Computed values

Q: What does GGA-PBE give for the (0001) surface of C40 tantalum digermanide (11.2 Å slab) (remark: doubtful: it includes the strain energy of another functional's geometry)?
A: The E$_{surf}$ is 1.69 J m-2.